Calculated properties

* AgCuAl (P3m1), strained +2.25% in shear between [1$\bar{1}$00] and [11$\bar{2}$0]: EAM (force field) energy relative to the unstrained cell 1.043 meV/atom, shear stress 0.964 GPa
* IrAg$_2$NiAl$_4$ (Pmm2): GGA-PBE (remark: doubtful: it includes the strain energy of another functional's geometry) formation energy -0.38 eV/atom